Computed values

Calculations on the B–N complex ($\mathrm{B_{Si}}$–$\mathrm{N_{Si}}$) in diamond cubic Si [Fd$\bar{3}$m] (charge -1, spin 1/2, about C3v symmetry, nucleus: Si with 4 Si at 2.35 to 2.36 Å, 3.42 Å from the atom with the most spin, mean of 3 alike) with DD-PBE0 on HSE06 geometries (remark: sensitive to the k-mesh; the isotropic part lacks core polarization) yield a ²⁹Si a$_{iso}$ of -47.0 MHz and an anisotropic ²⁹Si hyperfine constant b (A∥ = a + 2b) of -2.62 MHz.